{"compound": "Si-Sn bond oxidation in SiGeSn (modeled as a SiH₂(OH)-SnH₃ cluster) by peracetic acid (PAA) in aqueous solution", "system": "3 more waters included explicitly, 1 mol dm⁻³ etchant, oxidation proceeds stepwise", "method": "r2SCAN-D4/SMD//B3LYP-D4", "remark": "this method missed its lab check", "reactant-complex free energy at 25 °C, referenced to the free reactants [kJ mol⁻¹]": 13.2, "G_rel of the 1st TS (Si–O formation with 2-fold H transfer, 25 °C, separated reactants as reference) [kJ mol⁻¹]": 47.1, "ΔGIM relative to the sum of the isolated reactants (adduct intermediate, T = 25 °C) [kJ mol⁻¹]": 43.6, "Gibbs free energy change from the free reactants to the second transition state (Sn–O bond forms as the Si–Sn and O–O bonds break and hydrogen is transferred) at 25 °C [kJ mol⁻¹]": 48.6, "free energy of the product complex with respect to the isolated reactants at 25 °C [kJ mol⁻¹]": -438.8}
{"compound": "SiH₂I₂ on Ni/Si-terminated NiSi(111) in the presence of preadsorbed silicon (2.6 × 10¹⁴ atoms/cm²)", "system": "1.16 nm² surface supercell", "method": "rev-vdW-DF2", "adsorbate net charge from Bader charge analysis [e]": 0.00, "Δφ on adsorption [eV]": -0.24, "highest harmonic vibrational frequency of the adsorbate [cm^-1]": 2184}
{"compound": "diamond cubic Si", "space_group": "Fd-3m", "system": "Co on Si's site, in its lowest form at each charge", "experiment": "Si (Fd-3m): defect level above the valence band 0.39 eV (for Co, acceptor)", "method": "HSE06", "(0/-1) CTL above the VBM [eV]": 0.56, "pressure coefficient of the energy separation from the VBM up to the (0/-1) level [meV/GPa]": 4, "pressure coefficient of the (0/-1) transition level relative to the conduction band, as depth below the CBM [meV/GPa]": -22}
{"compound": "gas-phase reaction SiCl(CH₃)₃ + HCOOH → SiCl(CH₃)₂(OCHO) + CH₄", "method": "transition-state theory with Eckart tunneling on PW6B95-D3(BJ)//ωB97X-D3(BJ)", "remark": "the same calculation in ωB97M-V missed its lab check on rates", "log₁₀ of the rate coefficient in cm³ molecule⁻¹ s⁻¹ at 100 °C in the high-pressure limit": -35.9, "log₁₀ of the rate coefficient in cm³ molecule⁻¹ s⁻¹ at 200 °C in the high-pressure limit": -31.6, "log₁₀ of the rate coefficient in cm³ molecule⁻¹ s⁻¹ at 300 °C in the high-pressure limit": -28.7, "log₁₀ of the rate coefficient in cm³ molecule⁻¹ s⁻¹ at 400 °C in the high-pressure limit": -26.7}